Computed values

* Sr2CoWS6 in Fm-3m, at 4 GPa: rVV10 net moment 0.1 μB per atom
* BiVTe4 in P-6m2: PBE+D3(BJ) net moment 0.1 μB per atom
* MoSbF in P-6m2, on the lattice of MoAsF: PBE+D3(BJ) net moment 0.2 μB per atom
* Ti3VO8 in C222, -3% uniaxial strain along [100], other dimensions held: GGA-PBE net moment 0.1 μB per atom